Calculated properties

isolated neutral Fe–Cu atom pair, pair energy minus the sum of the isolated-atom energies, lowest state found by scalar-relativistic MP2 (remark: not checked against measurements; less sure, as one determinant describes the pair poorly) => interaction energy (1 Å apart) 75.20 eV
isolated neutral In–Pt atom pair, pair energy minus the sum of the isolated-atom energies, lowest state found by scalar-relativistic LDA (remark: not checked against measurements; lacks spin-orbit coupling, which matters here) => interaction energy (1.1 Å apart) 191.2 eV, interaction energy (1.2 Å apart) 122.7 eV, interaction energy (1.3 Å apart) 78.62 eV, interaction energy (1.4 Å apart) 49.36 eV, interaction energy (1.5 Å apart) 29.98 eV, interaction energy (1.6 Å apart) 17.30 eV
isolated neutral Se–Te atom pair, pair energy minus the sum of the isolated-atom energies, lowest state found by scalar-relativistic MP2 (remark: not checked against measurements) => interaction energy (0.35 Å apart) 7120.7 eV, interaction energy (0.8 Å apart) 532.6 eV, interaction energy (0.9 Å apart) 326.4 eV, interaction energy (1 Å apart) 205.9 eV, interaction energy (1.1 Å apart) 133.8 eV, interaction energy (1.2 Å apart) 88.47 eV
an isolated pair of neutral Ar and Re atoms, lowest electronic state found, relative to the separate atoms by scalar-relativistic ωB97M-V (remark: not checked against measurements; lacks spin-orbit coupling, which matters here) => interaction energy (1.6 Å apart) 13.33 eV, interaction energy (1.8 Å apart) 6.660 eV, interaction energy (2 Å apart) 3.505 eV, interaction energy (2.2 Å apart) 1.957 eV, interaction energy (2.4 Å apart) 1.157 eV, interaction energy (2.6 Å apart) 0.695 eV
an isolated pair of neutral F and Kr atoms, lowest electronic state found, relative to the separate atoms by scalar-relativistic r²SCAN (remark: not checked against measurements) => interaction energy (0.15 Å apart) 10737.7 eV, interaction energy (0.2 Å apart) 6249.0 eV, interaction energy (0.25 Å apart) 3998.9 eV, interaction energy (0.3 Å apart) 2635.1 eV, interaction energy (0.35 Å apart) 1793.6 eV, interaction energy (0.4 Å apart) 1260.3 eV
an isolated pair of neutral Tc and W atoms, lowest electronic state found, relative to the separate atoms by scalar-relativistic Hartree-Fock (remark: not checked against measurements) => interaction energy (0.35 Å apart) 10617.4 eV, interaction energy (0.4 Å apart) 7268.2 eV, interaction energy (0.45 Å apart) 5069.4 eV, interaction energy (0.5 Å apart) 3562.9 eV, interaction energy (0.6 Å apart) 1891.7 eV, interaction energy (0.7 Å apart) 1080.0 eV
isolated neutral Fe–Bi atom pair, pair energy minus the sum of the isolated-atom energies, lowest state found by scalar-relativistic ωB97M-V (remark: not checked against measurements; lacks spin-orbit coupling, which matters here) => interaction energy (1 Å apart) 197.4 eV, interaction energy (1.1 Å apart) 128.7 eV, interaction energy (1.2 Å apart) 83.85 eV, interaction energy (1.3 Å apart) 55.14 eV, interaction energy (1.4 Å apart) 36.28 eV, interaction energy (1.5 Å apart) 23.71 eV
isolated neutral Ne–Kr atom pair, pair energy minus the sum of the isolated-atom energies, lowest state found by scalar-relativistic MP2 (remark: the same calculation in r2SCAN missed its lab check on noble gases' repulsion below 80 eV) => interaction energy (0.15 Å apart) 11868.8 eV, interaction energy (0.2 Å apart) 6944.8 eV, interaction energy (0.25 Å apart) 4405.1 eV, interaction energy (0.3 Å apart) 2895.4 eV, interaction energy (0.35 Å apart) 1971.1 eV, interaction energy (0.4 Å apart) 1388.2 eV
isolated neutral Sr–Re atom pair, pair energy minus the sum of the isolated-atom energies, lowest state found by scalar-relativistic ωB97M-V (remark: not checked against measurements; lacks spin-orbit coupling, which matters here) => interaction energy (1.8 Å apart) 6.621 eV, interaction energy (2 Å apart) 2.854 eV, interaction energy (2.2 Å apart) 1.458 eV, interaction energy (2.4 Å apart) 0.970 eV, interaction energy (2.6 Å apart) 0.616 eV
isolated neutral Ag–Bi atom pair, pair energy minus the sum of the isolated-atom energies, lowest state found by scalar-relativistic PBE0 (remark: not checked against measurements) => interaction energy (0.9 Å apart) 524.6 eV, interaction energy (1 Å apart) 334.5 eV, interaction energy (1.1 Å apart) 217.7 eV
isolated neutral Pd–Ba atom pair, pair energy minus the sum of the isolated-atom energies, lowest state found by scalar-relativistic LDA (remark: not checked against measurements) => interaction energy (0.8 Å apart) 687.9 eV, interaction energy (0.9 Å apart) 431.0 eV, interaction energy (1 Å apart) 266.5 eV, interaction energy (1.1 Å apart) 164.3 eV, interaction energy (1.2 Å apart) 101.5 eV, interaction energy (1.3 Å apart) 62.60 eV
isolated neutral Ne–Ni atom pair, pair energy minus the sum of the isolated-atom energies, lowest state found by scalar-relativistic Hartree-Fock (remark: not checked against measurements) => interaction energy (0.45 Å apart) 746.3 eV, interaction energy (0.5 Å apart) 538.3 eV, interaction energy (0.6 Å apart) 301.5 eV, interaction energy (0.7 Å apart) 182.2 eV, interaction energy (0.8 Å apart) 114.6 eV, interaction energy (0.9 Å apart) 72.28 eV
an isolated pair of neutral K and Pd atoms, lowest electronic state found, relative to the separate atoms by scalar-relativistic r²SCAN (remark: not checked against measurements) => interaction energy (0.25 Å apart) 9170.4 eV, interaction energy (0.3 Å apart) 6117.5 eV, interaction energy (0.35 Å apart) 4167.3 eV, interaction energy (0.4 Å apart) 2904.6 eV, interaction energy (0.45 Å apart) 2093.3 eV, interaction energy (0.5 Å apart) 1548.1 eV
isolated neutral Sb–Hg atom pair, pair energy minus the sum of the isolated-atom energies, lowest state found by scalar-relativistic PBE0 (remark: not checked against measurements) => interaction energy (1.5 Å apart) 40.07 eV, interaction energy (1.6 Å apart) 26.26 eV, interaction energy (1.8 Å apart) 11.21 eV, interaction energy (2 Å apart) 4.677 eV, interaction energy (2.2 Å apart) 1.918 eV, interaction energy (2.4 Å apart) 0.833 eV
isolated neutral Mn–Os atom pair, pair energy minus the sum of the isolated-atom energies, lowest state found by scalar-relativistic MP2 (remark: not checked against measurements; lacks spin-orbit coupling, which matters here; far from CCSD(T), as second order isn't enough) => interaction energy (1.3 Å apart) 22.98 eV, interaction energy (1.4 Å apart) 11.24 eV
isolated neutral C–Ge atom pair, pair energy minus the sum of the isolated-atom energies, lowest state found by scalar-relativistic MP2 (remark: not checked against measurements) => interaction energy (0.125 Å apart) 9194.4 eV, interaction energy (0.15 Å apart) 6629.6 eV, interaction energy (0.2 Å apart) 3759.8 eV, interaction energy (0.25 Å apart) 2345.5 eV, interaction energy (0.3 Å apart) 1580.0 eV, interaction energy (0.35 Å apart) 1115.4 eV
an isolated pair of neutral Y and Cs atoms, lowest electronic state found, relative to the separate atoms by scalar-relativistic LDA (remark: not checked against measurements) => interaction energy (0.35 Å apart) 8283.4 eV, interaction energy (0.4 Å apart) 5674.7 eV, interaction energy (0.45 Å apart) 4064.2 eV, interaction energy (0.5 Å apart) 3020.3 eV, interaction energy (0.6 Å apart) 1749.2 eV, interaction energy (0.7 Å apart) 1027.3 eV
isolated neutral Ca–La atom pair, pair energy minus the sum of the isolated-atom energies, lowest state found by scalar-relativistic MP2 (remark: not checked against measurements) => interaction energy (0.4 Å apart) 3478.3 eV, interaction energy (0.45 Å apart) 2540.2 eV, interaction energy (0.5 Å apart) 1881.9 eV, interaction energy (0.6 Å apart) 1047.5 eV, interaction energy (0.7 Å apart) 624.9 eV, interaction energy (0.8 Å apart) 399.0 eV
an isolated pair of neutral Na and Mg atoms, lowest electronic state found, relative to the separate atoms by scalar-relativistic ωB97M-V (remark: not checked against measurements) => interaction energy (0.1 Å apart) 9934.0 eV, interaction energy (0.125 Å apart) 6979.7 eV, interaction energy (0.15 Å apart) 5165.3 eV, interaction energy (0.2 Å apart) 3108.4 eV, interaction energy (0.25 Å apart) 1988.4 eV, interaction energy (0.3 Å apart) 1319.6 eV
isolated neutral Ne–Lu atom pair, pair energy minus the sum of the isolated-atom energies, lowest state found by scalar-relativistic r²SCAN (remark: not checked against measurements) => interaction energy (3.25 Å apart) 0.035 eV
isolated neutral V–Y atom pair, pair energy minus the sum of the isolated-atom energies, lowest state found by scalar-relativistic PBE0 (remark: not checked against measurements) => interaction energy (0.25 Å apart) 9362.8 eV, interaction energy (0.3 Å apart) 6195.7 eV, interaction energy (0.35 Å apart) 4208.4 eV, interaction energy (0.4 Å apart) 2891.5 eV, interaction energy (0.45 Å apart) 2064.2 eV, interaction energy (0.5 Å apart) 1519.4 eV
an isolated pair of neutral Mo and La atoms, lowest electronic state found, relative to the separate atoms by scalar-relativistic LDA (remark: not checked against measurements) => interaction energy (1.4 Å apart) 35.69 eV, interaction energy (1.5 Å apart) 19.69 eV, interaction energy (1.6 Å apart) 9.490 eV, interaction energy (1.8 Å apart) -0.742 eV, interaction energy (2 Å apart) -4.117 eV, interaction energy (2.2 Å apart) -4.813 eV
an isolated pair of neutral He and Lu atoms, lowest electronic state found, relative to the separate atoms by scalar-relativistic LDA (remark: not checked against measurements) => interaction energy (1.4 Å apart) 3.880 eV, interaction energy (1.5 Å apart) 2.486 eV, interaction energy (1.6 Å apart) 1.597 eV, interaction energy (1.8 Å apart) 0.689 eV, interaction energy (2 Å apart) 0.338 eV, interaction energy (2.2 Å apart) 0.190 eV
isolated neutral Ti–As atom pair, pair energy minus the sum of the isolated-atom energies, lowest state found by scalar-relativistic PBE0 (remark: not checked against measurements) => interaction energy (0.25 Å apart) 7864.2 eV, interaction energy (0.3 Å apart) 5110.6 eV, interaction energy (0.35 Å apart) 3516.9 eV, interaction energy (0.4 Å apart) 2505.9 eV, interaction energy (0.45 Å apart) 1749.5 eV, interaction energy (0.5 Å apart) 1246.6 eV
an isolated pair of neutral Na and Y atoms, lowest electronic state found, relative to the separate atoms by scalar-relativistic CCSD(T) (remark: not checked against measurements) => interaction energy (1.3 Å apart) 28.96 eV, interaction energy (1.4 Å apart) 20.54 eV, interaction energy (1.5 Å apart) 14.48 eV, interaction energy (1.6 Å apart) 10.20 eV, interaction energy (1.8 Å apart) 5.296 eV, interaction energy (2 Å apart) 2.927 eV
isolated neutral S–Hg atom pair, pair energy minus the sum of the isolated-atom energies, lowest state found by scalar-relativistic CCSD(T) (remark: not checked against measurements; less sure, as one determinant describes the pair poorly) => interaction energy (0.6 Å apart) 1027.0 eV
isolated neutral O–P atom pair, pair energy minus the sum of the isolated-atom energies, lowest state found by scalar-relativistic LDA (remark: not checked against measurements) => interaction energy (0.35 Å apart) 820.9 eV, interaction energy (0.4 Å apart) 579.8 eV, interaction energy (0.45 Å apart) 422.5 eV, interaction energy (0.5 Å apart) 317.1 eV, interaction energy (0.6 Å apart) 192.9 eV, interaction energy (0.7 Å apart) 119.7 eV
isolated neutral S–Hf atom pair, pair energy minus the sum of the isolated-atom energies, lowest state found by scalar-relativistic CCSD(T) (remark: not checked against measurements; lacks spin-orbit coupling, which matters here) => interaction energy (1.8 Å apart) -3.058 eV, interaction energy (2 Å apart) -5.697 eV
isolated neutral S–Ar atom pair, pair energy minus the sum of the isolated-atom energies, lowest state found by scalar-relativistic CCSD(T) (remark: not checked against measurements) => interaction energy (2.2 Å apart) 1.340 eV, interaction energy (2.4 Å apart) 0.852 eV, interaction energy (2.6 Å apart) 0.418 eV, interaction energy (2.8 Å apart) 0.190 eV, interaction energy (3 Å apart) 0.075 eV, interaction energy (3.25 Å apart) 0.012 eV
isolated neutral Ca–Ba atom pair, pair energy minus the sum of the isolated-atom energies, lowest state found by scalar-relativistic MP2 (remark: not checked against measurements) => interaction energy (1.6 Å apart) 25.74 eV, interaction energy (1.8 Å apart) 14.18 eV, interaction energy (2 Å apart) 8.217 eV, interaction energy (2.2 Å apart) 5.177 eV
isolated neutral Na–Cl atom pair, pair energy minus the sum of the isolated-atom energies, lowest state found by scalar-relativistic ωB97M-V (remark: not checked against measurements) => interaction energy (0.125 Å apart) 9579.2 eV, interaction energy (0.15 Å apart) 7049.9 eV, interaction energy (0.2 Å apart) 4132.6 eV, interaction energy (0.25 Å apart) 2596.7 eV, interaction energy (0.3 Å apart) 1733.7 eV, interaction energy (0.35 Å apart) 1223.2 eV
isolated neutral Zr–Sb atom pair, pair energy minus the sum of the isolated-atom energies, lowest state found by scalar-relativistic r²SCAN (remark: not checked against measurements) => interaction energy (0.8 Å apart) 601.3 eV, interaction energy (0.9 Å apart) 374.5 eV, interaction energy (1 Å apart) 243.8 eV